r2SCAN+rVV10 gives the (0001) surface of Sr2AuCdSnBi (P3m1) an E_surf of 0.8 J/m^2.
r2SCAN+rVV10 predicts that Bi₇CoSc (C2/m) (remark: the magnetic order is undecided) has a magnetic moment per atom of 0.1 μ_B/atom.
r2SCAN gives BiHfIrPt₃Sb₃Sc₃(11-23) surface (R3m) (remark: may be polar) an E_surf of 1.5 J/m^2.
r2SCAN gives Ag₂MgO₂ (Aem2) a heat of formation of -1.2 eV/atom.
the filling of voids (a learned potential's choice of filling) gives HfMn₄Si₃ (Cmcm) (element: N) a nitrogen atoms accommodated per host formula unit of 1.
r2SCAN gives Y8TiB12CO2 (P-3m1) a shear elastic modulus of 148 GPa and a Young's modulus E of 344 GPa.
HSE06 gives Al2O3 (Cmc21) a calculated minimum vertical gap between the valence and conduction bands of 6.06 eV. When Al2O3 (α (corundum), R-3c) is measured, the band gap is 9.0 eV (approximate value).
r2SCAN predicts that InTa3N6 (P-31m) has a calculated band gap of 0.7 eV.
r2SCAN+rVV10 gives AuNbSe₄ (P6₃/mmc) a magnetic moment per atom of 0.0 μ_B/atom.
r2SCAN predicts that Mn₃P (I4/mmm) has a magnetic moment per atom of 0.3 μ_B/atom.
r2SCAN+DMFT at 600 K with a fixed double counting gives TiW3 (Immm) a proportion of states on the magnetic ions at the poorer edge of the DMFT band gap, defined as 0 if the gap is absent or set by a broad band of 0.00 %.
r2SCAN predicts that Be₂Cu₂O₅ (P1) has a D_calc of 4.30 g/cm³, a formation energy ΔE_cp relative to the most competing phases of 43 meV/atom, a cohesive energy of 4.92 eV/atom and a DOS at E_F of 0.09 per eV per atom.